Simulation summary

the silver calcium gallium telluride AgCa2GaTe4 (space group I-42m, No. 121) was studied in MACE-MPA-0 (machine-learned potential) (remark: without LO-TO splitting), where its highest zone-center phonon frequency equals 179 cm-1.

Within DFT-PBEsol, intermetallic PdAuAgIn (space group I-4m2, No. 119) ((100) in-plane biaxial strain of -3.6%) (remark: without LO-TO splitting) is found to have a highest zone-center phonon frequency of 186 cm-1.

the tantalum tungsten molybdenum arsenide TaWMoAs3 (space group R3, No. 146) was studied in PET-OMat-S (machine-learned potential) (remark: without LO-TO splitting), where its highest zone-center phonon frequency equals 265 cm-1.

Sn4Ge7Si (space group P3m1, No. 156) was studied in GFN1-xTB (tight binding) (remark: without LO-TO splitting), where its highest zone-center phonon frequency equals 292 cm-1.